formula; space group; system; functional; remark; result
ThOHF; R-3m; -; LDA (VWN); -; computed electronic band gap 3.9 eV
ordered In₀.₂₅Ga₀.₇₅N; R3m; +1.5% shear strain between [1-100] and [11-20]; r2SCAN; -; softest optical mode frequency at q = 0 (negative if unstable) 75.95 1/cm
MgSiN₂ (magnesium silicon nitride); R3m; -; PET-OMat-S (machine-learned potential); -; E_form -0.9 eV per atom
CoB; Pnma; +1.6% biaxial strain in the (001) plane; r2SCAN+rVV10; -; "DOS within ~0.2 eV of EF 0.230 states/eV per atom; energy relative to the unstrained structure 6.238 meV per atom; direction-averaged in-plane stress σip (positive for tension) 8.066 GPa"
ScSb₃Se₃Te₃; Pm; -; r2SCAN+rVV10; -; computed electronic band gap 0.6 eV
Cu3Ag3Al2; P-62m; -; r2SCAN; -; E_form -0.1 eV per atom
ordered Ba₀.₈Ca₀.₂Te; I4/mmm; -; HSE06; -; average volume per atom 42 Å^3/atom
ordered Zr₀.₅Ti₁.₅N; Imma; -; HSE12+SOC; -; computed electronic band gap 0.0 eV
Pb2SnS3; Immm; +0.5% biaxial strain in the (010) plane; AM05; -; average volume per atom 26 Å^3/atom
ScInCO; P6₃mc; -; PBEsol; -; softest optical mode frequency at q = 0 (negative if unstable) 54.66 1/cm
NbV3Au2; P-1; -; r2SCAN; -; average distance d_avg from Nb to the 10 nearest atoms 2.769 Å
Co₂NbSi₂; I4/mmm; +2.4% biaxial strain in the (100) plane, other dimensions held; HSE06; without LO-TO splitting; ω_max(Γ) 511 1/cm
Ti₆Se₅O; P6̄2m; -; vdW-DF-cx; -; computed electronic band gap 0.0 eV
YSc3Ag4; Im-3m; -; PBEsol; -; bulk modulus 86 GPa
SrTiNiAs₂; I4̄m2; -; optB86b-vdW; -; DOS within ~0.2 eV of EF 0.241 states/eV per atom
Ca2HFCl2; P-4m2; -; optPBE-vdW; -; effective mass of electrons 0.66 m_0